Computed values

According to r²SCAN, rhombohedral Ca2Fe2TaN5 (R-3m, no. 166) has a magnetic moment of 0.00 μB/atom. At the r²SCAN+rVV10 level, rhombohedral InAlNbTe5 (R3m, no. 160) (remark: the magnetic order is undecided) shows a magnetic moment of 0.12 μB/atom. At the r²SCAN level, monoclinic CuGe2O5 (P2/m, no. 10) shows a magnetic moment of 0.00 μB/atom. According to r²SCAN+rVV10, monoclinic CoGeNS2 (C2/m, no. 12) has a magnetic moment of 0.00 μB/atom. According to r²SCAN, trigonal Li4NbV2Mo5N12 (P321, no. 150) has a magnetic moment of 0.05 μB/atom. According to r²SCAN+rVV10, beta-LiAsSe2 has a magnetic moment of 0.00 μB/atom. At the r²SCAN level, TiWSn2 (P-3m1) shows a magnetic moment of 0.06 μB/atom. At the r²SCAN+U level, VTeF2 (I41/amd) shows a magnetic moment of 0.50 μB/atom. According to r²SCAN+rVV10, Ag3Sn5Bi2 (Cmmm) has a magnetic moment of 0.00 μB/atom. At the revTPSS level, rhombohedral ScNbFe3Ni (R3m, no. 160) shows a magnetic moment of 0.00 μB/atom. At the HSE level, tetragonal PdO (P42/mmc, no. 131) shows a magnetic moment of 0.00 μB/atom. At the r²SCAN level, cubic SrNb2 (Fd-3m, no. 227) shows a magnetic moment of 0.00 μB/atom. At the r²SCAN level, Ti4Mn3Al (R-3m) shows a magnetic moment of 0.55 μB/atom. At the r²SCAN level, Y5C (I4/m) shows a magnetic moment of 0.00 μB/atom. At the r²SCAN+U level, orthorhombic Co2IrO4 (Pbca, no. 61) shows a magnetic moment of 0.00 μB/atom. According to r²SCAN, trigonal Sc2Cr3S12 (P321, no. 150) (remark: the magnetic order is undecided) has a magnetic moment of 0.53 μB/atom.